RPBE//rev-vdW-DF2 run on RuF3/RuSi(110) (CsCl-type, Ru/Si-terminated) (remark: the same calculation in rev-vdW-DF2 missed its lab check) finished: surface binding energy of the adsorbate, Eb (negative if bound) = -2.70 eV, ΔEf (vs. Ru(s), HF(g), H2(g)) = 1.07 eV
rev-vdW-DF2//r²SCAN+rVV10 run on CF3 adsorbed on hydroxylated monoclinic HfO2(-111), with 2.3 terminal OH and 2.3 bridging OH per nm², coverage 0.76 per nm², intact (remark: not checked against measurements; a bond of the surface opens) finished: adsorption energy, negative when adsorption is favourable = -0.90 eV
r²SCAN+rVV10 run on N2/a-SiO2 with 4.1 surface Si-CH3 groups per nm², undissociated, 0.69 molecules/nm² (remark: not checked against measurements; one small patch, and a learned potential made the glass) finished: adsorption energy, negative when adsorption is favourable = -0.18 eV
rev-vdW-DF2 run on SiH3(NMe2) adsorbed on bare cubic TaN(100), distorted, undissociated, 0.65 molecules/nm² (remark: the same calculation in r2SCAN+rVV10 missed its lab check; the thin slab distorts; the surface is metastable, as it has a lower form) finished: adsorption energy, negative when adsorption is favourable = -2.03 eV
RPA@PBEsol//r²SCAN+rVV10 run on SiCl4 adsorbed on bare Si(100), with buckled dimers (p(2×2)), coverage 0.85 per nm², intact (remark: not checked against measurements; at best metastable, as a reacted form is lower in r2SCAN+rVV10) finished: adsorption energy, negative when adsorption is favourable = -0.33 eV
optB88-vdW//rev-vdW-DF2 run on CH3CCH adsorbed on the Ni(111) surface (remark: the same calculation in rev-vdW-DF2 missed its lab check) finished: surface binding energy of the adsorbate, Eb (negative if bound) = -2.56 eV, ΔEf [CH4(g)/H2(g) reference] = 2.21 eV
optB88-vdW//rev-vdW-DF2 run on BH2Cl adsorbed on the Ru(0001) surface (remark: the same calculation in rev-vdW-DF2 missed its lab check) finished: surface binding energy of the adsorbate, Eb (negative if bound) = -2.43 eV, formation energy referenced to gas-phase BH3, HCl and H2 = -3.39 eV
rev-vdW-DF2//r²SCAN+rVV10 run on SiHCl3 adsorbed on bare α-Al2O3(0001), coverage 0.73 per nm², intact (remark: not checked against measurements; at best metastable, as a reacted form is lower in r2SCAN+rVV10; a bond of the surface opens) finished: adsorption energy, negative when adsorption is favourable = -1.23 eV
RPBE-D3//r²SCAN+rVV10 run on tricarbonyl(1,3-cyclohexadiene)ruthenium adsorbed on amorphous Si3N4 with 4.3 NH2 and 4.3 NH per nm², undissociated, 0.86 molecules/nm² (remark: not checked against measurements; one small patch, and a learned potential made the glass; the surface is metastable, as it has a lower form) finished: adsorption energy, negative when adsorption is favourable = -0.81 eV
r²SCAN+rVV10//rev-vdW-DF2 run on SiClF3 adsorbate on a Mo/Si-terminated (110) slab of tetragonal MoSi2 (remark: the same calculation in rev-vdW-DF2 missed its lab check) finished: surface binding energy of the adsorbate, Eb (negative if bound) = -0.54 eV, formation energy with HF(g), SiH4(g), HCl(g) and H2(g) as reference species = -5.51 eV
HSE06-D3//r²SCAN+rVV10 run on CH3COOH adsorbed on clean In0.5Ga0.5As(110), undissociated, 0.69 molecules/nm² (remark: the same calculation in r2SCAN+rVV10 missed its lab check; the alloy is an ordered stand-in) finished: adsorption energy, negative when adsorption is favourable = -1.06 eV
optB88-vdW//rev-vdW-DF2 run on HI on Si-terminated CoSi2(111) with 7.2 I atoms per nm² preadsorbed, surface cell area 1.12 nm² (remark: the same calculation in rev-vdW-DF2 missed its lab check on clean surfaces) finished: surface binding energy of the adsorbate, Eb (negative if bound) = -0.46 eV
r²SCAN+rVV10 run on 2,3-dimethyl-1,3-butadiene adsorbed on bare Cu(111), undissociated, 1.14 molecules/nm² (remark: this method missed its lab check) finished: adsorption energy, negative when adsorption is favourable = -1.09 eV
RPBE//rev-vdW-DF2 run on adsorbed AlCl2I on Al-terminated Al3Ti(110) (remark: the same calculation in rev-vdW-DF2 missed its lab check) finished: surface binding energy of the adsorbate, Eb (negative if bound) = -1.26 eV, E_form using solid Al and HCl, HI and H2 gases as references = -4.07 eV
rev-vdW-DF2//r²SCAN+rVV10 run on SiMe2(NMe2)2 adsorbed on hydroxylated bixbyite Y2O3(111), with 3.1 bridging OH per nm², undissociated, 0.52 molecules/nm² (remark: not checked against measurements) finished: adsorption energy, negative when adsorption is favourable = -0.81 eV
HSE06-D3//r²SCAN+rVV10 run on HCOOH adsorbed on bare rutile TiO2(110), coverage 0.87 per nm², intact (remark: depends on the slab's thickness; at best metastable, as a reacted form is lower in r2SCAN+rVV10) finished: adsorption energy, negative when adsorption is favourable = -1.43 eV
HSE06-D3//r²SCAN+rVV10 run on ZnCl2/a-InGaZnO4, clean amorphous surface, undissociated, 0.86 molecules/nm² (remark: not checked against measurements; one small patch, and a learned potential made the glass) finished: adsorption energy, negative when adsorption is favourable = -2.92 eV
ωB97M-V//r²SCAN+rVV10 run on NH3 adsorbed on GaN(10-10) carrying a single NH2 on every top-layer Ga and a single H on every top-layer N, undissociated, 1.01 molecules/nm² (remark: not checked against measurements) finished: adsorption energy, negative when adsorption is favourable = -0.39 eV
r²SCAN+rVV10 run on Ta(NMe2)5 adsorbed on bare RuAl(110), undissociated, 1.00 molecules/nm² (remark: this method missed its lab check; at best metastable, as a reacted form is lower in r2SCAN+rVV10) finished: adsorption energy, negative when adsorption is favourable = -1.82 eV
vdW-DF2 run on MoO2Cl2 adsorbed on TiN(111), with a full layer of O in the places of the next N, coverage 1.08 per nm², intact (remark: not checked against measurements; an idealized termination; a bond of the surface opens) finished: adsorption energy, negative when adsorption is favourable = -1.72 eV
RPBE//rev-vdW-DF2 run on BH2OC(CH3)(CHC(CH3)(O)) adsorbed on Mo(111) (remark: the same calculation in rev-vdW-DF2 missed its lab check) finished: surface binding energy of the adsorbate, Eb (negative if bound) = -1.13 eV, formation energy with BH3(g), H2O(g), CH4(g) and H2(g) as reference species = 3.51 eV
r²SCAN+rVV10//rev-vdW-DF2 run on N-precovered Rh(111) (6.0 N per nm²) with adsorbed HF, surface cell area 1.01 nm² (remark: the same calculation in rev-vdW-DF2 missed its lab check on clean surfaces; the layer rearranges into a lower form than its reference; the slab's lower magnetic state isn't used) finished: surface binding energy of the adsorbate, Eb (negative if bound) = -0.33 eV, adsorption energy difference from the bare surface (positive if weaker) = -0.08 eV
r²SCAN+rVV10 run on AlMe3 adsorbed on InP(100)-(2×2), ending in P dimers with one H each, coverage 0.72 per nm², intact (remark: not checked against measurements; counts from the monomer, though the vapour can be largely dimers; at best metastable, as a reacted form is lower in r2SCAN+rVV10) finished: adsorption energy, negative when adsorption is favourable = -1.11 eV
r²SCAN+rVV10//rev-vdW-DF2 run on SiCl3I(ads) on HfSi(210) (Si-term., b < c < a) (remark: the same calculation in rev-vdW-DF2 missed its lab check; an adsorbate has partly split) finished: surface binding energy of the adsorbate, Eb (negative if bound) = -2.08 eV, formation energy with HCl(g), SiH4(g), HI(g) and H2(g) as reference species = -5.22 eV